Computed values

A neutral Te vacancy (next to 1 Au and 3 Ni) in AuNi5Te8 (I-4m2) (28-atom cell, from the pure elements) was studied in PBEsol, where its formation energy equals 1.45 eV.
Within MS-B86bl, a neutral Ag vacancy in NbAgIn2 (P4/mmm) (32-atom cell, from the pure elements) (remark: doubtful: it includes the strain energy of another functional's geometry) is found to have a formation energy of 0.89 eV.
Within r²SCAN, neutral interstitial Ge in SrCuGe (P4/nmm) (24-atom supercell, elemental reference states) is found to have a formation energy of 1.32 eV.
A neutral Pt monovacancy in RbKPtTe₂ (Imm2) (40-atom supercell, elemental reference states) was studied in HSE06 (remark: doubtful: it includes the strain energy of another functional's geometry), where its formation energy equals 2.78 eV.
A neutral Al vacancy (site 6 of 9) in PtNiAl3 (P3m1) (45-atom cell, from the pure elements) was studied in PBEsol, where its formation energy equals 2.76 eV.
A neutral La monovacancy in a sheet of LaH₂Cl (72-atom supercell, elemental reference states) was studied in WC (remark: doubtful: it includes the strain energy of another functional's geometry), where its formation energy equals 8.88 eV.
A neutral Co monovacancy in CoCuAl₄ (P3m1) (24-atom supercell, elemental reference states) was studied in LDA (remark: doubtful: it includes the strain energy of another functional's geometry), where its formation energy equals 1.35 eV.
Neutral Ru on the Sc site (4-fold site) in Sc₄RuZn (P4/mmm) (24-atom supercell, elemental reference states) was studied in SevenNet-l3i5 (machine-learned potential), where its formation energy equals 0.32 eV.
Within HSE06, a neutral In vacancy in InAl4P5 (I-4m2) (50-atom cell, from the pure elements) (remark: doubtful: it includes the strain energy of another functional's geometry) is found to have a formation energy of 4.83 eV.
Within PBEsol, neutral C on the Si site (site 11 of 11) in Ge₄Si₁₁C (Cm) (32-atom supercell, elemental reference states) is found to have a formation energy of 1.22 eV.
Neutral Pt on the Y site in YRhPtSi₂ (P4/nmm) (40-atom supercell, elemental reference states) was studied in WC (remark: doubtful: it includes the strain energy of another functional's geometry), where its formation energy equals 3.89 eV.
Within r²SCAN, a neutral Kr interstitial in RbBrCl2 (P63/mmc) (32-atom cell, from the pure elements) is found to have a formation energy of 0.03 eV.
A neutral Ti monovacancy in TiMo₂Al₂ (P4/mbm) (30-atom supercell, elemental reference states) was studied in PET-OMat-S (machine-learned potential), where its formation energy equals 3.03 eV.
A neutral Pd interstitial in HfPtPd2Te8 (P3m1) (36-atom cell, from the pure elements) was studied in PBEsol, where its formation energy equals -0.40 eV.
Within vdW-DF-cx, a neutral Br monovacancy (4-fold site) in potassium tribromide (R3̄m) (32-atom supercell, Br-rich conditions) (remark: doubtful: it includes the strain energy of another functional's geometry) is found to have a formation energy of 1.34 eV.
Within MACE-MPA-0+D3(BJ) (machine-learned potential), a neutral Sb-on-S antisite (next to 1 H) in HSbS2 (P-1) (32-atom cell, from the pure elements) is found to have a formation energy of 1.42 eV.